Calculations on C9H10BF4NO2 (#2) with r²SCAN+rVV10 yield a mean net atomic charge of C from Bader analysis of 0.20 e, a mean net atomic charge of H from Bader analysis of 0.28 e, a mean net atomic charge of B from Bader analysis of 2.52 e, a mean net atomic charge of O from Bader analysis of -1.23 e, a mean net atomic charge of N from Bader analysis of -1.18 e and a mean net atomic charge of F from Bader analysis of -0.86 e.
Calculations on Ga3Cu4PdLa2 (#115) with r²SCAN yield a mean net atomic charge of La from Bader analysis of 1.56 e, a mean net atomic charge of Pd from Bader analysis of -0.71 e, a mean net atomic charge of Cu from Bader analysis of -0.42 e and a mean net atomic charge of Ga from Bader analysis of -0.24 e.
With r²SCAN, we obtain for FeEuKH6 (#216) a mean net atomic charge of K from Bader analysis of 0.76 e, a mean net atomic charge of Eu from Bader analysis of 1.59 e, a mean net atomic charge of Fe from Bader analysis of 0.62 e and a mean net atomic charge of H from Bader analysis of -0.50 e.
With r²SCAN, we obtain for ZnSO4 (Pnma) a mean net atomic charge of Zn from Bader analysis of 1.49 e, a mean net atomic charge of S from Bader analysis of 4.10 e and a mean net atomic charge of O from Bader analysis of -1.40 e.